When Hg2Cd2SeTe3 (Fmm2) is calculated with DFT-PBEsol, the volume is 32.9 Å³/atom.